Y-doped polar orthorhombic HfO₂ (Pca2₁) with Y on 6.25% of cation sites and charge-compensating vacancies on 1.56% of O sites, Hf₃₀Y₂O₆₃ SQS supercell, one configuration, matched to the polar phase's (111) plane at -1% biaxial strain, own lowest-energy orientation by r2SCAN (remark: not checked against measurements) → theoretical bandgap (counting any defect levels) 3.9 eV
a bilayer of HfSSe (S-Hf-Se from the bottom) in AbC BcA stacking, sites lettered from the bottom, anions in capitals by HSE06-D3(BJ) on r2SCAN+rVV10 geometries (remark: not checked against measurements) → potential step (top vacuum minus bottom vacuum) -105.4 mV
zincblende gallium arsenide in #216, tantalum replacing gallium, charge +1, spin 1/2, about D2d symmetry, nucleus: Ga with 4 As at 2.44 to 2.48 Å, 4.05 Å from the atom with the most spin, mean of 8 alike by DD-PBE0 on HSE06 geometries (remark: the isotropic part lacks core polarization) → ⁶⁹Ga isotropic hyperfine coupling 114 MHz, ⁶⁹Ga anisotropic hyperfine parameter b (A∥ = a + 2b) 4.13 MHz
SiH₂Cl adsorbed on the N(CH₃)₂-precovered Si-terminated TaSi₂(101̄2) surface (3.9 N(CH₃)₂/nm²), surface cell area 1.53 nm² by r2SCAN+rVV10//rev-vdW-DF2 (remark: the same calculation in rev-vdW-DF2 missed its lab check on clean surfaces; the layer rearranges into a higher form than its reference, and a lower one may exist) → formation energy relative to SiH₄(g), HCl(g) and H₂(g) -1.22 eV, ΔE_ads relative to the clean surface (positive = weaker adsorption) 0.65 eV
a-Al₂O₃ on (2̄01)-oriented β-Ga₂O₃, O atom (bonded to 3 Ga at 1.88 to 1.91 Å; 2.7 Å from the defect's centre; 1.0 Å into the β-Ga2O3 from the interface) at interstitial H (charge -1; 1.1 Å into the amorphous Al2O3 from the interface) in a stack by r2SCAN ΔSCF on HSE06 geometries (remark: atoms' shifts narrowly missed their lab check; one small model of the interface; the glass has partly ordered) → O 1s binding energy shift with respect to the same atom without the defect -0.64 eV
C in Fd-3m, Mo on C's site, charge 0, spin 1, about Td symmetry, nucleus: Mo with 12 C at 1.86 to 2.59 Å, part of the defect and with the most spin by PBEsol on HSE06 geometries → local spin population from Voronoi analysis 1.372 electrons
the aqueous cleavage of the Si-N bond of Si(NH2)F2-NHSiH3 (a cluster model of silicon nitride) by H3PO4 with H3O⁺, 3 further explicit waters, etchant at 1 mol/L, its parts already together, associative path by LC-ωPBE-D3(BJ)/SMD//B3LYP-D4 (remark: this method missed its lab check; in ωB97M-V/SMD it lies below a neighboring minimum, so is no barrier from that side) → Gibbs free energy of the fourth transition state (H transfer) relative to the separated reactants at 25 °C -85.6 kJ/mol
the third intermediate in the aqueous cleavage of the Si-Si bond of SiF3-Si(SiH3)2GeH3 (a cluster model of SiGe) by HF2⁻, 3 further explicit waters, etchant at 1 mol/L, associative path; at this point: with the bond broken and a new group on the center by ωB97M-V/SMD//B3LYP-D4 → IAO partial charge of the central Si 2.10 e, IAO partial charge of the leaving silicon atom -0.42 e
V_O–H complex near the a-HfO₂/a-Al₂O₃ interface, 5.0 Å from interface 1 on the amorphous Al₂O₃ side by HSE06 (remark: one site in one model) → total spin magnetic moment (q = +1) 0.00 μB, d(H–Al), shortest bond of the H atom, q = +1 1.729 angstrom, q_IAO(H), charge state +1 -0.26 e
otherwise clean GaN(10-10), with one Sc atom in the nearest like top site that isn't bonded to the site, reaction NH3(g) + CH3* → NH2* + CH4(g) (exchange with a surface group; the molecule's H atom bonds to the surface group's C atom, and the rest of the molecule stays on the surface) at a surface Ga atom, a neighbouring N bears H, 1.32 nm² cell by transition-state theory on RPBE//r2SCAN+rVV10 (remark: not checked against measurements; the barrier may be largely the molecule's release from another site) → common logarithm of the barrier-crossing frequency per free site, in s⁻¹, from the gas at 1 Torr and 700 °C -2.3, common logarithm of the barrier-crossing frequency per free site, in s⁻¹, from the gas at 1 Torr and 900 °C -1.6, common logarithm of the barrier-crossing frequency per free site, in s⁻¹, from the gas at 1 Torr and 1100 °C -1.1, log10 of the surface reaction rate constant in s⁻¹, starting from the adsorbed state, at 700 °C 4.6, log10 of the surface reaction rate constant in s⁻¹, starting from the adsorbed state, at 900 °C 6.0, log10 of the surface reaction rate constant in s⁻¹, starting from the adsorbed state, at 1100 °C 7.0
hydroxylated monoclinic HfO2(-111), with 2.3 terminal OH and 2.3 bridging OH per nm², reaction O-H* + SnBr4 → O-SnBr3* + HBr (first ligand exchange), 1.31 nm² cell by transition-state theory on HSE06-D3(BJ)//r2SCAN+rVV10 (remark: r2SCAN+rVV10 missed its lab check on barriers; a lower path may exist; the products lie above the transition state) → decimal log of the rate constant in s⁻¹ for passing the barrier from an intermediate at 100 °C -1.7, decimal log of the rate constant in s⁻¹ for passing the barrier from an intermediate at 200 °C 1.4, decimal log of the rate constant in s⁻¹ for passing the barrier from an intermediate at 300 °C 3.4, decimal log of the rate constant in s⁻¹ for passing the barrier from an intermediate at 400 °C 4.8
single HCl molecule on a free-standing h-BN monolayer containing a ten-atom hole of two fused rings, with one H on each of its 8 rim atoms, the two faces of the relaxed defect are inequivalent, one labelled upper by HSE06-D3(BJ) on r2SCAN+rVV10 geometries (remark: r2SCAN+rVV10 missed its lab check on the few such cases measured) → adsorption energy (in its physisorption well on the upper side on the way in, negative if bound) -0.213 eV
wurtzite aluminum nitride in #186, chromium replacing aluminum, charge -1, spin 2, about C3v symmetry, nucleus: N with 3 Al at 1.83 to 1.85 Å and 1 Cr at 2.07 Å, 2.07 Å from the atom with the most spin, mean of 3 alike by r2SCAN on HSE06 geometries → e²Qq/h (¹⁴N) 0.43 MHz, local spin population from Voronoi analysis 0.063 electrons
a Si vacancy with added 4 H near the interface of Si3N4 on Si(001), 3.8 Å into the Si from interface 1 by r2SCAN (remark: one site in one model; the defect moves or rebonds away from this site; includes a wider rearrangement of the stack; its rebonding leaves an atom further out short of a bond; not checked against measurements) → E_b relative to 4 isolated H atoms (E_b > 0 if bound), E_F at midgap of Si 12.13 eV
alpha-quartz SiO2 in P3221, Ge on Si's site next to interstitial O, in its lowest form at each charge by r2SCAN (remark: not checked against measurements) → relaxation volume (charge state -1, electron reservoir at the VBM) 14.1 Å³, V_rel (q = -1, E_F = CBM) -0.8 Å³
W in Im-3m, free-standing 1.12 nm thick (110) film, 5 atomic layers, with 7 O atoms/nm² adsorbed in an ordered layer on the top face by r2SCAN → N(E_F) per atom of the conductor 0.528 states/(eV atom)
β-gallium(III) oxide, hydrogen in an interstitial position complexed with lithium replacing gallium, charge 0, spin 1/2, on the Ga site with 4 O at a mean 1.84 Å, about C1 symmetry, nucleus: Ga with 4 O at 1.82 to 1.86 Å, 3.3 Å from the atom with the most spin by PBEsol on HSE06 geometries → e²qQ/h for ⁶⁹Ga 16.8 MHz, local spin population from Voronoi analysis -0.001 electrons
amorphous In-Ga mixed oxide with a molar In-to-Ga ratio of 2:1, In atom (bonded to 6 O; 3.38 Å from the defect) at an O vacancy holding two H (charge 0; as two H on metals; the missing O was bonded to 4 In; nearest metals In at 2.2 Å, In at 2.2 Å, In at 2.3 Å, In at 2.4 Å and Ga at 3.7 Å) by r2SCAN (remark: such values missed their lab check, which had only other elements; a learned potential made the glass; the sign means little, as η is near 1) → ¹¹⁵In NQCC (C_Q) -94 MHz, electric field gradient asymmetry parameter 0.90
gas-phase formation of In(CH₃S)F₂ and HF from InF₃ and CH₃SH by protonolysis by transition-state theory with Eckart tunneling on ωB97M-V//ωB97X-D3(BJ) (remark: this method missed its lab check on rates; in ωB97M-V at 300 °C it's limited by collisions, so only an upper bound; overstated, as the saddle lies below the reactants) → log₁₀ reaction probability per collision (100 °C, high-pressure limit) 0.0, log₁₀ reaction probability per collision (200 °C, high-pressure limit) 0.0, log₁₀ reaction probability per collision (300 °C, high-pressure limit) 0.0, log₁₀ reaction probability per collision (400 °C, high-pressure limit) -0.2
amorphous In-Ga mixed oxide with a molar In-to-Ga ratio of 1:5, Ga atom (bonded to 5 O; 4.00 Å from the defect) at an O vacancy with one H 3.2 Å away (charge -1; as H on metal; the missing O was bonded to 3 Ga; the metals nearest to the vacant site are Ga at 1.6 Å, In at 1.8 Å, Ga at 2.1 Å, Ga at 3.1 Å and Ga at 3.4 Å) by r2SCAN (remark: such values missed their lab check; a learned potential made the glass; metals trap two of the electrons, and in HSE06 such forms are almost never as stable as charge +1; the sign means little, as η is near 1) → ⁷¹Ga quadrupolar coupling constant C_Q -12.3 MHz, electric field gradient asymmetry parameter 0.94
HfS₂ in space group P-3m1 doped to 3.1×10²⁰ cm⁻³ with Cl on the S sublattice (1.04% of sites), bulk layered structure, superlattice of neutral dopant atoms, dopant-free r2SCAN+rVV10 cell parameters by r2SCAN on r2SCAN+rVV10 geometries (remark: the same calculation in HSE06 missed its lab check) → SOC-induced change in the optical effective mass (undoped host, rigid-band approximation, same electron concentration) 0.0 %
wurtzite GaN in P63mc, Sn on Ga's site next to a vacancy of N, charge +1, spin 1/2, about C1 symmetry, nucleus: Ga with 3 N at 1.92 to 1.96 Å, with the most spin by PBEsol on HSE06 geometries → e²qQ/h for ⁶⁹Ga 43.1 MHz, local spin population from Voronoi analysis 0.160 electrons
amorphous Ga-Zn mixed oxide with a molar Ga-to-Zn ratio of 1:5, O atom (bonded to 1 Ga and 2 Zn at 1.85 to 1.98 Å), quenched sample no. 3, free of defects by r2SCAN with semicore states (remark: such values missed their lab check; a learned potential made the glass) → oxygen-17 quadrupolar coupling C_Q 4.91 MHz
gaseous YEt2(NH2), name: amidodiethylyttrium by G0W0@ωB97X-D3(BJ)//ωB97X-D3(BJ) (remark: not checked against measurements) → ionisation energy of occupied level 7, counted from the highest, degenerate levels grouped 14.7 eV, ionisation energy of occupied level 8, counted from the highest, degenerate levels grouped 15.1 eV, ionisation energy of occupied level 9, counted from the highest, degenerate levels grouped 15.2 eV, ionisation energy of occupied level 10, counted from the highest, degenerate levels grouped 15.3 eV, ionisation energy of occupied level 11, counted from the highest, degenerate levels grouped 19.5 eV, ionisation energy of occupied level 12, counted from the highest, degenerate levels grouped 23.7 eV